| Compound | Space group | System | Functional | Remark | Result |
|---|---|---|---|---|---|
| chalcopyrite magnesium silicon arsenide | I-42d, tetragonal | - | DFT-PBEsol | - | hole mass (harmonic mean over directions) 0.218 m_e; shear modulus (Hill average) 27.03 GPa; Young's modulus (Hill average) 70.85 GPa; elastic constant C11 99.40 GPa; elastic constant C12 45.32 GPa |
| monoclinic ordered Mg0.375Zn0.625O | Pm, monoclinic | +2.25% shear strain between [001] and [010] | DFT-PBE | doubtful: the differences between the cells may be largely numerical noise or rounding | hole mass (harmonic mean over directions) 0.749 m_e |
| ordered Sn0.5Ge0.5Se1.25S0.75 | - | freestanding sheet, +2.4% biaxial strain in its plane | DFT (LDA) | - | hole mass (harmonic mean over directions) 0.391 m_e |
| monoclinic GeSn2N4 | P21/m, monoclinic | - | DFT (LDA) | doubtful | hole mass (harmonic mean over directions) 3.706 m_e |
| Y2Sc3Al2InN8 | Pmm2 | - | DFT-r2SCAN | - | hole mass (harmonic mean over directions) 0.444 m_e |
| rhombohedral InScZnO4 | R3m, rhombohedral | +2% biaxial strain in the (0001) plane | DFT-PBEsol | - | hole mass (harmonic mean over directions) 0.677 m_e |
| tetragonal Na2Mg2CS | P4mm, tetragonal | +1.5% biaxial strain in the (001) plane | DFT-PBEsol | - | hole mass (harmonic mean over directions) 0.840 m_e; energy relative to the unstrained cell 2.171 meV/atom; mean in-plane stress, positive in tension 1.280 GPa |
| Si2GeO6 | C2 | -1% biaxial strain in the (001) plane | DFT-PBE | doubtful | hole mass (harmonic mean over directions) 3.572 m_e |
| rhombohedral Sr3Mo2O9 | R-3c, rhombohedral | - | DFT (LDA) | - | hole mass (harmonic mean over directions) 2.686 m_e |
| cubic ordered Cs0.5Rb0.5CdF3 | Fm-3m, cubic | +2% uniaxial strain along [111] | PW91 | doubtful | hole mass (harmonic mean over directions) 1.026 m_e |
| Ga2Al2B3As7 | I-4m2 | - | revTPSS | - | hole mass (harmonic mean over directions) 0.200 m_e |
| rhombohedral ordered AgTa0.5Nb0.5O3 | R-3, rhombohedral | - | DFT-r2SCAN | - | hole mass (harmonic mean over directions) 1.773 m_e |